DFT results

With r2SCAN, of the electrons alone, we obtain for Rb2CdSiTe4 [No. 121] a n_max − n_min of 0.360 and an index of refraction (n) of 2.431.
With r2SCAN, of the electrons alone, we obtain for TaOCl2 [No. 12] a n_max − n_min of 0.538 and an index of refraction (n) of 2.152.